Simulation summary

## LiHS (Pmc2_1, #26), neutral Li self-interstitial (Li_i), supercell size: 24 atoms
GGA-PBEsol results
computed widest gap near the Fermi level: 2.182 eV
computed gap between filled and empty levels: 0.000 eV

## Ga4P2AsSb (I-4), neutral Sb-on-P antisite (site 2 of 2), 32-atom cell
HSE06@PBE results
computed widest gap near the Fermi level: 1.387 eV
computed gap between filled and empty levels: 1.387 eV

## NiCu4 (C2/m, #12)
GGA-PBE results
formation energy: 0.01 eV/atom

## SiGeC2 (P4/mmm, #123)
GGA-PBE results
bulk modulus: 193 GPa

## ThGeTe (I4/mmm), (100) surface, 4.2 Å film
GGA-PBEsol results
remark: doubtful
density of states within about 0.2 eV of the Fermi level: 0.827 states/eV per atom

## NaLiTaNbO6 (R3, #146)
GGA-PBE results
transverse speed of sound in a polycrystal: 3.093 km/s
elastic Debye temperature: 451.6 K

## NbWSe2Te2 (P-6m2, #187)
PBE+rVV10L results
remark: doubtful: it includes the strain energy of another functional's geometry
formation energy: -0.42 eV/atom

## Cs2GeCl6 (Fm-3m, #225), (111) surface, t_film = 22.8 Å
LAK results
remark: doubtful: it includes the strain energy of another functional's geometry
surface energy: 0.09 J/m2

## WVS4 (C2/m)
PBE+D3(BJ) results
remark: doubtful
density of states within about 0.4 eV of the Fermi level: 0.446 states/eV per atom

## Cr3Si (Pm-3n), neutral Si vacancy, 32-atom cell
LDA results
density of states within about 0.4 eV of the Fermi level: 0.683 states/eV per atom

## TiSi (Cmmm, #65), (010) surface, t_film = 8.2 Å
GGA-PBE results
remark: doubtful: it includes the strain energy of another functional's geometry
surface energy: 1.15 J/m2

## GeAsSe (Pnna, #52), two-dimensional (2D) nanosheet, layer count 1
PBE+D3(BJ) results
mean distance to the nearest neighbour: 2.411 Å
height between the outermost atoms: 3.437 Å
lattice constant a: 5.037 Å
lattice constant b: 10.25 Å